Task: estimate the r²SCAN molecular dynamics result for a struck Sb lattice atom in gallium antimonide in F-43m, cubic (primary knock-on atom with 4 bonds to Ga, given 14.3 eV of kinetic energy along [-0.2 -1 -0.57], 29° from head-on with a bonded neighbor, aimed 1.3 Å wide of the Ga atom 2.3 Å ahead, one 144-atom simulation at 0 K).
Answer: E_pot(t = 865.62 fs) − E_pot(perfect crystal) 7.18 eV